Computed values

Task: estimate the r²SCAN+rVV10//rev-vdW-DF2 result for cyclo[CCHCH(O)CHCH]_ad + O_ad → cyclo[CCCH(O)CHCH]_ad + OH_ad on the (321) surface of Mo (remark: the same calculation in rev-vdW-DF2 missed its lab check).
Answer: activation barrier with respect to the separately adsorbed reactants 1.66 eV

Q: What does optB88-vdW//rev-vdW-DF2 give for the reaction Ru(acac)2(CO)2* + O* → Ru(CH3C(O)CHC(CH2)O)(acac)(CO)2* + OH* on Ru(10-15) (acac: acetylacetonate) (remark: the same calculation in rev-vdW-DF2 missed its lab check; a lower path, on which other bonds change too, may exist)?
A: The activation barrier with respect to the separately adsorbed reactants is 1.45 eV.

Task: estimate the rev-vdW-DF2 result for the reaction CH3CNC* + O* → CH2CNC* + OH* on Rh(111) (remark: this method missed its lab check).
Answer: activation barrier with respect to the separately adsorbed reactants 1.08 eV